Computed values

1. NiPdO₃ in Imm2: r²SCAN+U calculated band-gap energy 0.00 eV
2. SrMn₂Cl₆ in P3̄1m: r²SCAN+U+rVV10 mean Bader effective charge QB of Sr 1.65 e, mean Bader effective charge QB of Mn 1.47 e, mean Bader effective charge QB of Cl -0.77 e
3. Ba₂ScInTe₅ in Cmc2₁: r²SCAN+rVV10 electron effective mass along the a axis 0.20 m_e, electron effective mass along [001] 0.39 m_e, effective electron mass in the b direction 6.4 m_e
4. Ag₅Al₂F₁₂ in C2/m: r2SCAN meta-GGA ratio of bulk modulus to shear modulus 5.94, longitudinal elastic wave velocity (vl) 3.80 km s⁻¹, shear wave velocity 1.41 km s⁻¹, average speed of sound 1.60 km s⁻¹, Debye temperature 198 K, lower limit of lattice thermal conductivity 0.64 W/mK